rev-vdW-DF2 on r²SCAN+rVV10 geometries predicts that one CO molecule in amorphous SiOC (9 at.% C, no H, modeled as Si<sub>42</sub>C<sub>10</sub>O<sub>64</sub>) (at one cell's bottleneck, in a ring of 7 Si and 7 O atoms, centred 2.31 Å from the nearest atom of the undisturbed glass, closest contact C to O 2.52 Å) (remark: not checked against measurements; the glass is a bond-switching model; for the intact gas, which may also react with the glass) has a permeation barrier (highest point on the lowest-barrier path through the glass, relative to the free gas) of 0.78 eV and an E<sub>a</sub> for diffusion (highest transition state on the easiest route through the glass vs. the most stable site) of 1.11 eV.
r²SCAN+rVV10 predicts that one N2 molecule in amorphous SiO2 of ordinary density, built by bond switching (at one cell's bottleneck, in a ring of 7 Si and 7 O atoms, centred 2.32 Å from the nearest atom of the undisturbed glass, closest contact N to O 2.53 Å) (remark: this method missed its lab check on average over such films; the glass is a bond-switching model) has a permeation barrier (highest point on the lowest-barrier path through the glass, relative to the free gas) of 0.99 eV, an E<sub>a</sub> for diffusion (highest transition state on the easiest route through the glass vs. the most stable site) of 1.28 eV and a zero-point energy correction to the permeation barrier of 0.06 eV.
r²SCAN+rVV10 gives one H2 molecule in Si<sub>44</sub>N<sub>62</sub>H<sub>26</sub> supercell representing amorphous SiN:H with 20 at% H (at one cell's bottleneck, in a ring of 8 Si and 8 N atoms, centred 1.86 Å from the nearest atom of the undisturbed glass, closest contact H to N 1.91 Å) (remark: not checked against measurements; the glass is a bond-switching model) a permeation barrier (highest point on the lowest-barrier path through the glass, relative to the free gas) of 0.92 eV, an E<sub>a</sub> for diffusion (highest transition state on the easiest route through the glass vs. the most stable site) of 0.90 eV and a zero-point energy correction to the permeation barrier of 0.16 eV.
rev-vdW-DF2 on r²SCAN+rVV10 geometries predicts that one Xe atom in a-SiC:H with 42 at.% H (modeled as Si<sub>40</sub>C<sub>44</sub>H<sub>60</sub>) (at one cell's bottleneck, in a ring of 14 Si and 11 C atoms, centred 1.14 Å from the nearest atom of the undisturbed glass, closest contact Xe to H 2.35 Å) (remark: not checked against measurements; the glass is a bond-switching model) has a permeation barrier (highest point on the lowest-barrier path through the glass, relative to the free gas) of 4.31 eV and an E<sub>a</sub> for diffusion (highest transition state on the easiest route through the glass vs. the most stable site) of 3.07 eV.
rev-vdW-DF2 on r²SCAN+rVV10 geometries predicts that one Ne atom in amorphous AlN (at one cell's bottleneck, in a ring of 4 Al and 4 N atoms, centred 1.66 Å from the nearest atom of the undisturbed glass, closest contact Ne to Al 2.02 Å) (remark: not checked against measurements; a learned potential made the glass; bonds of the glass change) has a permeation barrier (highest point on the lowest-barrier path through the glass, relative to the free gas) of 4.24 eV and an E<sub>a</sub> for diffusion (highest transition state on the easiest route through the glass vs. the most stable site) of 3.50 eV.
PBE0-D3(BJ) on r²SCAN+rVV10 geometries predicts that one CH4 molecule in low-k organosilicate glass (SiCOH) with a 2:3 CH3:Si ratio (Si<sub>27</sub>C<sub>18</sub>O<sub>45</sub>H<sub>54</sub> supercell) (remark: not checked against measurements; the glass is a bond-switching model; in some cells the gas only turns or shifts at the saddle, or one of the path's saddles is unconfirmed, so the barrier may be too low, or a lower path may be missing, or the top is approximate, as no saddle converged, or what the saddle joins is unconfirmed, or the barrier is only a lower bound for its path) has an activation energy for permeation, from the gas phase to the top of the easiest path through the glass (median of 5 cells) of 0.15 eV and a diffusion energy barrier ΔE<sub>diff</sub> (top of the easiest pathway through the glass, with the lowest-energy site as zero), median value for 5 cells of 0.41 eV.
r²SCAN+rVV10 gives one Ar atom in amorphous-phase Ta<sub>2</sub>O<sub>5</sub> (at one cell's bottleneck, in a ring of 5 Ta and 5 O atoms, centred 1.9 Å from the nearest atom of the undisturbed glass, closest contact Ar to O 2.65 Å) (remark: not checked against measurements; a learned potential made the glass) a permeation barrier (highest point on the lowest-barrier path through the glass, relative to the free gas) of 1.49 eV, an E<sub>a</sub> for diffusion (highest transition state on the easiest route through the glass vs. the most stable site) of 1.52 eV and a zero-point energy correction to the permeation barrier of 0.03 eV.
PBE0-D3(BJ) on r²SCAN+rVV10 geometries gives one N2 molecule in hydrogenated amorphous silicon carbonitride (SiCN:H) with 39% H (modelled as Si36N22C28H54) (at one cell's bottleneck, centred 1.78 Å from the nearest atom of the undisturbed glass, closest contact N to H 2.41 Å) (remark: not checked against measurements; the glass is a bond-switching model; the top is approximate, as no saddle converged) a permeation barrier (highest point on the lowest-barrier path through the glass, relative to the free gas) of 0.13 eV and an E<sub>a</sub> for diffusion (highest transition state on the easiest route through the glass vs. the most stable site) of 0.39 eV.
rev-vdW-DF2 on r²SCAN+rVV10 geometries predicts that one CH4 molecule in a-SiCN:H with 21 at.% H (modeled as Si<sub>46</sub>N<sub>32</sub>C<sub>26</sub>H<sub>28</sub>) (at one cell's bottleneck, in a ring of 11 Si, 5 C and 6 N atoms, centred 1.82 Å from the nearest atom of the undisturbed glass, closest contact H to H 1.73 Å) (remark: not checked against measurements; the glass is a bond-switching model; for the intact gas, which may also react with the glass) has a permeation barrier (highest point on the lowest-barrier path through the glass, relative to the free gas) of 1.10 eV.
r²SCAN on r²SCAN+rVV10 geometries gives one H2 molecule in amorphous C<sub>96</sub>H<sub>54</sub> (a-C:H, [H] = 36 at.%) (at one cell's bottleneck, in a ring of 26 C atoms, centred 1.43 Å from the nearest atom of the undisturbed glass, closest contact H to H 1.68 Å) (remark: the same calculation in r2SCAN+rVV10 missed its lab check on average over such films; the glass is a bond-switching model) a permeation barrier (highest point on the lowest-barrier path through the glass, relative to the free gas) of 0.87 eV and an E<sub>a</sub> for diffusion (highest transition state on the easiest route through the glass vs. the most stable site) of 0.90 eV.
r²SCAN on r²SCAN+rVV10 geometries gives one HF molecule in hydrogenated amorphous silicon, with 10% H (modelled as H12Si108) (at one cell's bottleneck, in a ring of 7 Si atoms, centred 1.93 Å from the nearest atom of the undisturbed glass, closest contact H to Si 1.87 Å) (remark: not checked against measurements; a learned potential made the glass; for the intact gas, which may also react with the glass) a permeation barrier (highest point on the lowest-barrier path through the glass, relative to the free gas) of 2.69 eV and an E<sub>a</sub> for diffusion (highest transition state on the easiest route through the glass vs. the most stable site) of 2.96 eV.
PBE0-D3(BJ) on r²SCAN+rVV10 geometries predicts that one HF molecule in a-SiO<sub>2</sub> with OH:Si = 1:6 (Si<sub>36</sub>O<sub>75</sub>H<sub>6</sub> cell) (at one cell's bottleneck, in a ring of 11 Si and 11 O atoms, centred 1.67 Å from the nearest atom of the undisturbed glass, closest contact H to O 1.47 Å) (remark: not checked against measurements; the glass is a bond-switching model) has a permeation barrier (highest point on the lowest-barrier path through the glass, relative to the free gas) of 0.24 eV and an E<sub>a</sub> for diffusion (highest transition state on the easiest route through the glass vs. the most stable site) of 0.93 eV.